YBiC3N6 in Cm by vdW-DF-C09 -> volume per atom 13.2 Å^3/atom
Sc2In2As3F3 in C2 by LAK -> calculated Eg (direct) 0.729 eV
BiAgCa in P6₃mc, P = 2 GPa by DFT (LDA) -> calculated energy band gap 0.00 eV
CdSiP2 in I-42d, -2.4% uniaxial strain along [110] by GLLB-SC -> calculated Eg (direct) 2.462 eV [experiment: unstrained CdSiP2 (chalcopyrite, I-42d): smallest direct gap 2.65 eV (293 K, thermoreflectance)]